According to r²SCAN+rVV10, (0001)-oriented wurtzite Al<sub>0.67</sub>Sc<sub>0.33</sub>N between shorted (111)-oriented platinum electrodes (8 cation planes thick, ordered alloy with zigzag chains of the rarer cation, fcc Pt strained to fit the film, abrupt single-domain model, polarized from bottom to top, with one added N atom in the layer of cation plane 3 from the bottom, one per 55 Å², neutral cell, planes counted from the interface that the polarization points away from) (remark: not checked against measurements) has an energy shift of the bands in cation layer 1 upon defect formation (E<sub>F</sub> set to zero) of 0.11 eV, an energy shift of the bands in cation layer 2 upon defect formation (E<sub>F</sub> set to zero) of 0.19 eV, an energy shift of the bands in cation layer 3 upon defect formation (E<sub>F</sub> set to zero) of 0.20 eV, an energy shift of the bands in cation layer 4 upon defect formation (E<sub>F</sub> set to zero) of 0.18 eV, an energy shift of the bands in cation layer 5 upon defect formation (E<sub>F</sub> set to zero) of 0.17 eV and an energy shift of the bands in cation layer 6 upon defect formation (E<sub>F</sub> set to zero) of 0.12 eV.